First-principles data

RPBE//rev-vdW-DF2 run on CHCHO_ads on ruthenium (10-11) (remark: the same calculation in rev-vdW-DF2 missed its lab check) finished: formation energy taking CH₄(g), H₂O(g) and H₂(g) as reference states = 2.58 eV
HSE06 on r²SCAN+rVV10 geometries run on polar orthorhombic ZrO₂ with Te substituting for 12.5% of the cations, no applied stress, one quasirandom Zr₂₈Te₄O₆₄ supercell, single-domain homogeneous reversal, Pbcm-mediated, O crossing from one side of the cation planes to the other (remark: not checked against measurements) finished: polarisation switching barrier = 173.7 meV per formula unit